DFT results

Pb₄SnS₃Se₂ (#44), biaxial ε∥ = -2%, (100) plane
functional: r²SCAN
lowest optical-branch frequency at the BZ center (negative for an imaginary mode): -109.9 cm^-1